{"formula": "trigonal tin(IV) oxide(0001) slab", "sg": "P3221, trigonal", "case": "slab thickness = 10.6 Å", "xc": "LDA", "remark": "doubtful: it includes the strain energy of another functional's geometry", "surface energy [J/m2]": 0.43}
{"formula": "BN", "sg": "F-43m", "case": "(110) surface, 5.1 Å film", "xc": "SevenNet-0 (machine-learned potential)", "surface energy [J/m2]": 2.33}
{"formula": "CuPt-ordered InGaAs2", "sg": "R3m", "case": "(11-20) surface, 4.2 Å film", "xc": "LDA", "surface energy [J/m2]": 0.56}
{"formula": "orthorhombic YIrC2 (yttrium iridium carbide)", "sg": "Amm2, orthorhombic", "case": "(010) facet, slab thickness = 11.6 Å", "xc": "GGA-PBE", "surface energy [J/m2]": 1.97}
{"formula": "NaLiTi2O4", "sg": "C2/m", "case": "(010) surface, 7.3 Å film", "xc": "LDA", "remark": "doubtful: it includes the strain energy of another functional's geometry", "surface energy [J/m2]": 1.68}
{"formula": "monoclinic ordered Zr0.5Ti0.5O2(010) slab", "sg": "P21/m, monoclinic", "case": "slab thickness = 3.8 Å", "xc": "r²SCAN", "surface energy [J/m2]": 0.51}
{"formula": "příbramite (copper antimony diselenide)", "case": "(010) facet, slab thickness = 6.1 Å", "xc": "GGA-PBE", "surface energy [J/m2]": 0.24}
{"formula": "trigonal AsGa3PSb(11-20) slab", "sg": "P3m1, trigonal", "case": "slab thickness = 6.2 Å", "xc": "GGA-PBEsol", "remark": "doubtful: it includes the strain energy of another functional's geometry", "surface energy [J/m2]": 0.67}
{"formula": "cubic VPtSi (vanadium platinum silicide)", "sg": "F-43m, cubic", "case": "(110) facet, slab thickness = 10.2 Å", "xc": "GGA-PBEsol", "remark": "doubtful", "surface energy [J/m2]": 1.92}
{"formula": "monoclinic MgLa2TiO6 (magnesium lanthanum titanium oxide)", "sg": "P21/c, monoclinic", "case": "(010) facet, slab thickness = 8.4 Å", "xc": "LDA", "remark": "doubtful: it includes the strain energy of another functional's geometry", "surface energy [J/m2]": 1.43}
{"formula": "orthorhombic Pb3Se2Sn2Te3(010) slab", "sg": "Imm2, orthorhombic", "case": "slab thickness = 9.4 Å", "xc": "PET-OMat-S (machine-learned potential)", "surface energy [J/m2]": 0.16}
{"formula": "rhombohedral ordered Cd0.5Zn0.5Se(11-20) slab", "sg": "R3m, rhombohedral", "case": "slab thickness = 6.1 Å", "xc": "PET-OMAD-S+D3(BJ) (machine-learned potential)", "surface energy [J/m2]": 0.60}
{"formula": "orthorhombic intermetallic MnFe3(010) slab", "sg": "Cmmm, orthorhombic", "case": "slab thickness = 3.9 Å", "xc": "MEAM (force field)", "surface energy [J/m2]": 2.14}
{"formula": "monoclinic SrCaN (strontium calcium nitride)", "sg": "P2/m, monoclinic", "case": "(110) facet, slab thickness = 9.5 Å", "xc": "AM05", "remark": "doubtful: it includes the strain energy of another functional's geometry", "surface energy [J/m2]": 0.71}
{"formula": "orthorhombic Li4AlTaO6 (lithium aluminum tantalum oxide)", "sg": "Amm2, orthorhombic", "case": "(010) facet, slab thickness = 10.3 Å", "xc": "SevenNet-0 (machine-learned potential)", "surface energy [J/m2]": 0.47}
{"formula": "hexagonal Ba3GaN3 (barium gallium nitride)", "sg": "P63/m, hexagonal", "case": "(0001) facet, slab thickness = 8.5 Å", "xc": "PET-MAD-S 1.6 (machine-learned potential)", "surface energy [J/m2]": 0.49}
{"formula": "orthorhombic ordered Ge0.5Si0.5O2(110) slab", "sg": "C2221, orthorhombic", "case": "slab thickness = 10.0 Å", "xc": "GGA-PBEsol", "surface energy [J/m2]": 1.04}
{"formula": "rhombohedral ordered Mg0.5Zn0.5Se(11-20) slab", "sg": "R3m, rhombohedral", "case": "slab thickness = 10.2 Å", "xc": "SevenNet-l3i5+D3(BJ) (machine-learned potential)", "surface energy [J/m2]": 0.63}
{"formula": "orthorhombic titanium(IV) oxide(001) slab", "sg": "Pnma, orthorhombic", "case": "slab thickness = 13.5 Å", "xc": "GGA-PBE", "remark": "doubtful: it includes the strain energy of another functional's geometry", "surface energy [J/m2]": 0.65, "experimental value": "TiO2 (rutile, P42/mnm): mean surface energy = 2.2 J/m² (surface enthalpy)"}
{"formula": "C11b tungsten silicide(110) slab", "case": "slab thickness = 11.4 Å", "xc": "GGA-PBE", "surface energy [J/m2]": 2.27}
{"formula": "cubic intermetallic TiCo2Hg(110) slab", "sg": "Fm-3m, cubic", "case": "slab thickness = 4.3 Å", "xc": "r²SCAN", "surface energy [J/m2]": 1.64}
{"formula": "CuPt-ordered In0.5Ga0.5Sb(11-20) slab", "sg": "R3m, rhombohedral", "case": "slab thickness = 6.6 Å", "xc": "LDA", "surface energy [J/m2]": 0.58}
{"formula": "alpha-quartz silicon(IV) oxide(0001) slab", "sg": "P3221, trigonal", "case": "slab thickness = 9.1 Å", "xc": "r²SCAN", "surface energy [J/m2]": 2.57, "experimental value": "SiO2 (quartz, P3121): mean surface energy = 0.78 J/m² (powder)"}
{"formula": "β-GaInO3(100) slab", "case": "slab thickness = 6.4 Å", "xc": "GGA-PBEsol", "surface energy [J/m2]": 0.48}